First-principles data

Calculations on the dissociative attachment of a free electron to InCl(OH) (gas phase, products In(OH)⁻ and Cl) with PBE0-D3(BJ)//ωB97X-D3(BJ) (remark: not checked against measurements) yield a thermochemical threshold energy at 0 K of 1.93 eV.